Computed values

r²SCAN run on wurtzite AlN with Hf on 4.17% of the cation sites and C on 4.17% of the anion sites, stress-free, one quasi-random Al46Hf2C2N46 cell, single domain (remark: not checked against measurements) finished: elastic constant C11 = 391 GPa, elastic constant C12 = 144 GPa, elastic constant C13 = 108 GPa, elastic constant C33 = 353 GPa, elastic constant C44 = 123 GPa
r2SCAN+rVV10 run on wurtzite AlN co-doped with Zn (4.17% of cation sites) and Ta (2.08% of cation sites), zero stress, one Al45Zn2TaN48 special quasirandom structure (SQS), single-domain (remark: not checked against measurements) finished: elastic constant C11 = 392 GPa, elastic constant C12 = 140 GPa, elastic constant C13 = 110 GPa, elastic constant C33 = 364 GPa, elastic constant C44 = 116 GPa
r2SCAN+rVV10 run on polar orthorhombic (Pca21) HfO2 with In on 12.5% of the cation sites and Ta on 12.5% of the cation sites, stress-free, one quasi-random Hf24In4Ta4O64 cell, single domain, axis 1 the long one and 3 along the polarization as counted from fluorite (remark: not checked against measurements) finished: elastic constant C11 = 358 GPa, elastic constant C22 = 400 GPa, elastic constant C33 = 388 GPa, elastic constant C23 = 132 GPa, elastic constant C13 = 102 GPa, elastic constant C12 = 142 GPa
HSE06 run on wurtzite GaN co-doped with Ca (4.17% of cation sites) and Zr (4.17% of cation sites), zero stress, one Ga44Ca2Zr2N48 special quasirandom structure (SQS), single-domain (remark: not checked against measurements) finished: elastic constant C11 = 331 GPa, elastic constant C12 = 133 GPa, elastic constant C13 = 105 GPa, elastic constant C33 = 340 GPa, elastic constant C44 = 90 GPa